* Ti3TaN2 (Cmcm): DFT (r2SCAN) calculated density 7.76 g/cm3
* Ba2Ag4SnBi3 (P-4m2, tetragonal): r2SCAN+rVV10 calculated density 8.55 g/cm3
* Ba2VF8 (C2/m, monoclinic): r2SCAN+U calculated density 4.67 g/cm3
* double perovskite Sr2FeIrO6 (C2/m): r2SCAN+U calculated density 7.08 g/cm3
* NaCl-type CeTe: r2SCAN+rVV10 calculated density 6.76 g/cm3
* Ba2MgRh (R3m): r2SCAN+rVV10 calculated density 4.37 g/cm3
* Fe2Ga (P-62m): DFT (r2SCAN) (remark: elastically unstable) calculated density 7.99 g/cm3
* Ag7BiSe6 (R3, rhombohedral): DFT (r2SCAN) (remark: elastically unstable) calculated density 7.18 g/cm3